Computed values

| Crystal | Space group | Theory | Remark | Net magnetic moment [μB per atom] |
|---|---|---|---|---|
| OsSc4C4 | Pmmm, #47 | DFT (r2SCAN) | - | 0.11 |
| thallium monofluoride | Pbcm, #57 | PBE0 | - | 0.00 |
| TeO2F2 | R-3c, #167 | DFT (r2SCAN) | - | 0.00 |
| Tl2Cd2Rb | I4/mmm, #139 | DFT (r2SCAN) | - | 0.00 |
| manganese(II) tantalate | R3, #146 | DFT-PBE | - | 0.00 |
| RbFeSi2O6 | Fdd2 | DFT-PBE | - | 0.00 |
| Li4NaNBr2 | R-3m, #166 | DFT (r2SCAN) | - | 0.00 |
| BaPtSbF | P4/nmm | DFT (r2SCAN) | - | 0.00 |
| Sn2TlRbSe6 | P1, #1 | r2SCAN+rVV10 | - | 0.00 |
| PdCs3H3 | P4/mmm, #123 | r2SCAN+rVV10 | - | 0.00 |
| ilmenite-type MgNaCl3 | - | r2SCAN0 | - | 0.00 |
| CrMnO3 | Pbcn, #60 | DFT (r2SCAN) | - | 0.00 |
| Sn3IrNa | P3121, #152 | DFT-PBE | - | 0.00 |
| Ca4Mn3O8 | F222 | r2SCAN+U | the magnetic order is undecided | 0.20 |
| LiGaSi2N4 | Pc | hybrid DFT (HSE06) | - | 0.00 |
| MoSiO5 | P4/nmm | DFT (r2SCAN) | - | 0.00 |
| LiMoF4 | Pbcn | r2SCAN+U | - | 0.00 |
| AlRe2Ta | Fm-3m, #225 | DFT (r2SCAN) | - | 0.00 |
| Mn4Na4P3N | Cmcm, #63 | DFT (r2SCAN) | - | 0.00 |
| Si2O4N | Cm | DFT (r2SCAN) | - | 0.00 |
| gallium(III) arsenate | C2221, #20 | DFT (r2SCAN) | - | 0.00 |
| Fe6Ge2B | P-62m, #189 | DFT (r2SCAN) | - | 1.52 |
| TlAgGd | P63/mmc, #194 | DFT-PBE | - | 2.43 |
| Mg5N3Br | P-6m2, #187 | DFT (r2SCAN) | - | 0.00 |